amorphous-phase La₂Si₂O₇, reaction La-O + H2O → La-OH + H-O of one molecule with one La-O bond, at one 2.75 Å bond picked for a low transition state, with the attacked La bonded to 8 O, and the leaving O to 1 Si and 2 La at angles of 92° and 98° to the bond, with the molecule beside it, before it reacts
functional: r2SCAN+rVV10
remark: a learned potential made the glass; other bonds change too
d(La–O) between the attacked and leaving atoms: 2.89 Å
distance between the attacked La and the O of the molecule: 3.11 Å
distance between the attacking molecule's oxygen and the transferring hydrogen: 1.01 Å
O(leaving)–H(transferred) distance: 1.63 Å

amorphous-phase LaAlO₃, reaction La-O + NH3 → La-NH2 + H-O of one molecule with one La-O bond, at one 2.79 Å bond picked for a low transition state, with the attacked La bonded to 6 O, and the leaving O to 4 La at angles of 87°, 127° and 130° to the bond, with the molecule beside it, before it reacts
functional: r2SCAN+rVV10
remark: a learned potential made the glass; other bonds change too
d(La–O) between the attacked and leaving atoms: 3.11 Å
distance between the attacked La and the N of the molecule: 3.21 Å
distance between the attacking molecule's nitrogen and the transferring hydrogen: 1.03 Å
O(leaving)–H(transferred) distance: 2.46 Å